First-principles data

Crystal, Space group, System, Theory, Remark, Result
β-Si3N4(0001) with 6.0 surface NH2 and 6.0 surface NH species per square nanometre, -, "reaction N-MoF5* + N2H4 → N-MoF4(NHNH2)* + HF (co-reactant's ligand exchange; following N-H* + MoF6 → N-MoF5* + HF; the grafted Mo is bonded to one N of the surface; one surface proton has also moved), 1.50 nm² slab cell", r2SCAN+rVV10, not checked against measurements, "adsorption energy before reaction (negative if bound) -0.85 eV; reaction energy (from the separated reactants to the separated products) 0.11 eV; reaction energy (from the separated reactants to the separated products, at the best site found) 0.02 eV; reaction energy (from the separated reactants to the adsorbed products, before desorption) -0.68 eV; desorption energy of the gaseous product 0.79 eV"
the gas-phase abstraction Ir(MeCp)(chd) + CH3 → Ir(cyclo[CH2CHCHCHCHCH])(MeCp) + CH4, -, "chd: 1,3-cyclohexadiene", ωB97X-D3(BJ), -, "activation entropy at 298 K and 1 bar (from separated reactants, doublet path) -141.2 J/(mol K); zero-point contribution to the activation enthalpy (from separated reactants, doublet path) -3.5 kJ/mol"
one F atom replacing one O atom in a-InGaZnO4 cooled at a rate of 3 K ps⁻¹, -, "fourfold-coordinated O site, originally 1.88 Å from Ga, 2.02 and 2.10 Å from two Zn, 2.29 Å from In", r2SCAN, a learned potential made the glass; not checked against measurements; one site in one model, "reaction energy of filling the O vacancy (negative if favourable) (from ½F2, charge 0 when empty and +1 when filled, Fermi level at the conduction band minimum) -5.05 eV; reaction energy of filling the O vacancy (negative if favourable) (from ½F2, charge +2 when empty and +1 when filled, Fermi level at the conduction band minimum) -4.35 eV"
SiHI3* decomposition to SiHI2* + I* on the Si termination of C49-TiSi2(021) in the a < c < b cell setting, -, -, r2SCAN+rVV10//rev-vdW-DF2, the same calculation in rev-vdW-DF2 missed its lab check; the saddle is mainly another motion than the bond's breaking, activation barrier from the adsorbed reactant 0.12 eV; energy of the transition state relative to the gas-phase reactant -0.43 eV
am-Ga2O3, -, "O atom (bonded to 3 Ga at 1.85 to 1.92 Å) (the higher in coupling of 2 such), pristine, quenched model 2", r2SCAN with semicore states, such values missed their lab check; a learned potential made the glass, quadrupole coupling C_Q of ¹⁷O 7.05 MHz
SrZrO3 (perovskite), -, "(111) film at 0% biaxial strain, space group Pnma, pseudocubic axes a ≤ b ≤ c", r2SCAN+rVV10, not checked against measurements, lattice constant a 4.092 Å; lattice constant b 4.107 Å; lattice constant c 4.107 Å; volume per formula unit 69.03 Å³; mean bond angle at the anions that join octahedra 155.7 degrees; largest deviation of a cell angle from 90° 0.2 degrees
ZnO, -, "Sb_Zn defect, lowest formation energy configuration for each q", r2SCAN, not checked against measurements, "relaxation volume (charge +1, Fermi level at the valence band top) 12.1 Å³; relaxation volume (charge +1, Fermi level at the conduction band bottom) 13.7 Å³; slope of the formation energy with tensile biaxial strain in the (001) plane (charge +1, Fermi level at the valence band top) -97 meV/%; slope of the formation energy with tensile strain under uniaxial stress along [100] (charge +1, Fermi level at the valence band top, minimum over orientations) -50 meV/%; slope of the formation energy with tensile strain under uniaxial stress along [100] (charge +1, Fermi level at the valence band top, maximum over orientations) -13 meV/%"
the gas-phase silylation Pt(CH3)2(cod) + Si2H6 → Pt(SiH3)(CH3)(cod) + SiH3CH3, -, "cod: 1,5-cyclooctadiene", ωB97M-V//ωB97X-D3(BJ), not checked against measurements, reaction enthalpy at 298 K -98.2 kJ/mol; Gibbs energy of reaction at 100 °C and 1 bar -101.5 kJ/mol; Gibbs energy of reaction at 200 °C and 1 bar -101.9 kJ/mol; Gibbs energy of reaction at 300 °C and 1 bar -102.2 kJ/mol; Gibbs energy of reaction at 400 °C and 1 bar -102.4 kJ/mol
Al5W, "P6322, hexagonal", -, r2SCAN + defect scattering theory, "not checked against measurements; this defect holds the excess only above a site fraction of about 3e-12 at 400 °C; only the initial slope, as a whole at.% may add far less", "residual resistivity per at.% of excess W (dilute limit, with W on Al's site as the compensating defect, at the 2b Al site) 53.5 μΩ cm"
gaseous FeO(OH), -, name: hydroxooxoiron, B2GP-PLYP-D3(BJ)//ωB97X-D3(BJ), not checked against measurements, anion vertical detachment energy 2.07 eV
α-cristobalite SiO2(101) slab with single (Q3) silanols at a coverage of 4.9 nm⁻², -, "C atom (in C12H34HfN4; bonded to 3 H and N; C-N 1.45 Å) of reacted Hf(NEtMe)4 (turned into C12H34HfN4 (with H2 from the slab, on O)), 0.61 nm⁻² coverage", HSE06 ΔSCF on r2SCAN+rVV10 geometries, "its lab check passed, but had no case like this; other products may be lower", "core-level C 1s binding energy (from the vacuum level of the adsorbate-free surface, calibrated to one measured line) 292.14 eV"
H2 adsorbed on Rh(111) with a precoverage of 3.0 CH2CHCH2 nm⁻², -, simulation cell of 1.01 nm² in the surface plane, rev-vdW-DF2, an adsorbed state may be short-lived; it may split as it lands, shortest bond from adsorbate H to surface Rh 1.67 Å; H-H bond length within the adsorbate 0.94 Å
anatase TiO2 with 1 Ba for Ti and 2 interstitial H in 16 formula units, -, "lowest arrangement found, stress-free, space group C2, the ideal anatase cell's axes a ≤ b", r2SCAN+rVV10, not checked against measurements, lattice constant a 3.760 Å; lattice constant b 3.760 Å; lattice constant c 10.205 Å; volume per formula unit 36.06 Å³; largest deviation of a cell angle from 90° 0.5 degrees
an isolated pair of neutral B and Co atoms, -, "lowest electronic state found, head-on collision, by centre-of-mass energy", scalar-relativistic ωB97M-V, not checked against measurements, distance of closest approach (at 1 eV) 1.271 Å; distance of closest approach (at 3 eV) 1.190 Å; distance of closest approach (at 10 eV) 1.043 Å; distance of closest approach (at 30 eV) 0.872 Å; distance of closest approach (at 100 eV) 0.676 Å; distance of closest approach (at 300 eV) 0.4977 Å
Ir3Ge7-type Mo3Sb7, -, geometry optimized at the r²SCAN level, PBEsol + Boltzmann transport with a constant relaxation time, the same calculation in r2SCAN missed its lab check on Hall coefficients for a constant mean free path, ordinary weak-field Hall coefficient at 295 K (negative if electron-like) 1.75 ×10⁻¹⁰ m³/C
an isolated pair of neutral Al and Hf atoms, -, "lowest electronic state found, the interaction energy over the bare nuclei's repulsion", scalar-relativistic r2SCAN, not checked against measurements, screening function (0.25 Å apart) 0.165; screening function (0.3 Å apart) 0.125; screening function (0.35 Å apart) 0.0971; screening function (0.4 Å apart) 0.0770; screening function (0.45 Å apart) 0.0618; screening function (0.5 Å apart) 0.0498
gas-phase ion-pair formation e⁻ + Ge(CH2SiMe3)Cl3 → GeCl3⁻ + CH2SiMe3⁺ (rearranged) + e⁻, -, -, B2GP-PLYP-D3(BJ)//ωB97X-D3(BJ), not checked against measurements, thermochemical threshold energy at 0 K 6.12 eV
the gas-phase reaction SiCl3(OtBu) → SiCl3(OH) + Me2C=CH2, -, -, transition-state theory on PBE0-D3(BJ), not checked against measurements, log10 of the high-pressure rate constant in s⁻¹ (200 °C) -6.6; log10 of the high-pressure rate constant in s⁻¹ (300 °C) -3.0; log10 of the high-pressure rate constant in s⁻¹ (400 °C) -0.5
B19 WIr, -, "structure optimized with r2SCAN, axes chosen so that c > a > b", r2SCAN, -, ballistic conductance per area (across the (111) plane) 1.03 ×10¹⁵ S/m²
the (210) surface of antipolar orthorhombic (Pbca) Hf0.5Zr0.5O2, -, "long axis a, bare, lowest termination found", r2SCAN+rVV10, not checked against measurements, surface energy 1.97 J/m²
monoclinic HfO2, "P21/c, monoclinic", "N_i-N_i complex, charge -1, spin 1/2, about Ci symmetry, nucleus: N with 1 N at 1.16 Å and 3 Hf at 2.12 to 2.82 Å, part of the defect and with the most spin, mean of 2 alike", DD-PBE0 on HSE06 geometries, -, isotropic ¹⁴N hyperfine coupling a 3.77 MHz; axial ¹⁴N hyperfine coupling b (A∥ = a + 2b) 19.8 MHz; quadrupole coupling eQVzz/h of ¹⁴N 3.74 MHz; net spin on the atom (in its Voronoi cell) 0.356 electrons
non-crystalline Ga-Zn oxide of metal composition Ga:Zn = 5:1, -, "Ga atom (bonded to 4 O; 3.70 Å from the defect) at an O vacancy holding one H (charge -1; as H on metal; the missing O was bonded to 3 Ga; nearest metals Ga at 1.5 Å, Ga at 1.7 Å, Ga at 1.9 Å, Ga at 3.3 Å and Ga at 3.5 Å)", HSE06 on r2SCAN geometries, "such values missed their lab check; a learned potential made the glass; metals trap two of the electrons, and in HSE06 such forms are almost never as stable as charge +1", quadrupole coupling C_Q of ⁷¹Ga 28.8 MHz
Al(CH3)F adsorbate on Mo(321), -, -, rev-vdW-DF2, -, shortest bond from adsorbate Al to surface Mo 2.67 Å; shortest bond from adsorbate C to surface Mo 2.29 Å; Al-C bond length within the adsorbate 2.23 Å; longest C-H bond length within the adsorbate 1.12 Å; Al-F bond length within the adsorbate 1.69 Å
Cu on Ir(111)-supported pseudomorphic bilayer Pt (one adatom), -, -, transition-state theory on PBEsol with r2SCAN+rVV10's prefactor, "not checked against measurements; the added element's arrangement is assumed; only a scale, as the barrier is under 3 kT", rate per path of hopping in the easiest direction (400 °C) 1.5e+11 s⁻¹
regular Hf-O bond near the interface of amorphous HfO2 on monolayer WSe2, -, "2.4 Å into the amorphous HfO2 from interface 1, total charge 0, reaction: Hf-O + H2O → Hf-OH + H-O", HISS, one path at one site in one model; the end is hardly a minimum; the products have a lower arrangement; not checked against measurements, reverse barrier 0.05 eV; reaction energy (final less initial state) 1.02 eV
Si(100)(2×1) with two F atoms per dimer (one on each Si), -, "etch step (*Si)2(*SiF)SiF + ClF(g) → (*Si)(*SiF)SiF2 + *SiCl (ClF breaking the Si-Si back bond), periodic slab with a lateral area of 1.18 nm²", rev-vdW-DF2//r2SCAN+rVV10, not checked against measurements, adsorption energy before reaction (negative if bound) -0.26 eV; reaction energy (from the separated reactants to the product) -3.73 eV
MgO, Fm-3m, "Ti on Mg's site, in its lowest form at each charge", DD-r2SCAN, the supercell may bias an open shell's anisotropy; not checked against measurements, "lowest principal value of the elastic dipole (positive if it expands the crystal) (charge +1, Fermi level at the valence band top) 1.4 eV; middle principal value of the elastic dipole (positive if it expands the crystal) (charge +1, Fermi level at the valence band top) 3.3 eV; highest principal value of the elastic dipole (positive if it expands the crystal) (charge +1, Fermi level at the valence band top) 3.3 eV"
(110) surface of ZnF2 with one extra ZnF2 unit, -, "reaction Zn(acac)* + F* + Sn(acac)2(g) → Zn(acac)2* + SnF(acac)(g) at the added Zn atom (originally bonded to 5 F), lateral cell area of 1.65 nm²", RPBE//r2SCAN+rVV10, not checked against measurements, reaction energy of the ligand's uptake 0.36 eV
clean Cu(111) surface, -, "reaction [CH3S]* + Ru(tmm)(CO)3 → [CH3S]Ru(tmm)(CO)2* + CO (Ru(tmm)(CO)3 = tricarbonyl(trimethylenemethane)ruthenium) at a full inhibitor layer of methanethiol (bound by MeSH → CH3S* + ½ H2; 6.1 per nm²), lateral cell area: 1.48 nm²", r2SCAN+rVV10, an unconfirmed saddle, Bader charge of the reacting S atom at the transition state -0.37 e; Bader charge of the reacting Ru atom at the transition state 0.85 e; Bader charge of the reacting C atom at the transition state 1.14 e
4H-SiC, P63mc, "interstitial Cu, 4H polytype, charge +1, no free-carrier scattering, averaged over directions", PBEsol (partly with r2SCAN force constants) + T-matrix and Boltzmann transport, "the same calculation in r2SCAN missed its lab check on dopants that give free carriers; the defect's scattering is probably a little low; rough, as it's largely extrapolated to long waves; from a small supercell, whose images affect the defect strongly", lattice thermal conductivity at 300 K (1e21 defects/cm³) 65.8 W/(m K)
"uncovered (100) face of Si0.5Ge0.5, reconstructed into asymmetric dimers with primitive (2×2) periodicity", -, "Si atom (in C3H9Si; bonded to 3 C, and to Ge of the surface) of reacted SiMe3Cl (split into C3H9Si (on Ge) and Cl (on Si)), 0.82 nm⁻² coverage", HSE06 ΔSCF on r2SCAN+rVV10 geometries, not checked against measurements; one random arrangement of the alloy; other products may be lower, core-level Si 2p3/2 binding-energy shift (relative to Si bonded to 3 C and Cl in gaseous SiMe3Cl) -2.18 eV
amorphous SiOCN with 11% H (modelled as Si40O40N18C10H14), -, "reaction Si-N + HF → Si-F + H-N of one molecule with one Si-N bond, at one 1.75 Å bond picked for a low product, with the attacked Si bonded to 2 O and 2 N, and the leaving N to 3 Si at angles of 125° and 126° to the bond, at the transition state", r2SCAN+rVV10, the glass is a bond-switching model, imaginary wavenumber with the rest of the glass held still 226 cm-1; distance from the attacked Si to the leaving N 1.89 Å; distance from the attacked Si to the molecule's F 2.16 Å; distance from the molecule's F to the transferred H 1.37 Å; distance from the leaving N to the transferred H 1.13 Å